Computed values

formula, case, functional, remark, shortest bond from adsorbate Ni to surface Ni [Å], shortest bond from adsorbate Cl to surface Ni [Å], longest Ni-N bond length within the adsorbate [Å], C-N bond length within the adsorbate [Å], C-C bond length within the adsorbate [Å], longest Ni-Cl bond length within the adsorbate [Å]
Ni(tmeda)Cl2 adsorbed on Ni(111), tmeda: tetramethylethylenediamine, rev-vdW-DF2, "some starts fell apart, so it may be short-lived", 2.73, 2.22, 2.21, 1.48, 1.51, 2.39